Calculated properties

crystal; symmetry; case; functional; remark; highest LDA on-site magnetic moment [μ_B]
PrFe2Si2; I4/mmm; compare: elements; LDA; 4f moments left out; 0.00